With RPBE, we obtain for Ta at the (21-31) twin boundary in hcp Ru (1.07 solute atoms per nm²) (remark: the same calculation in r2SCAN missed its lab check) an energy change on moving the solute from its most stable bulk Ru site to the most stable segregation site (negative if bound) of -0.54 eV.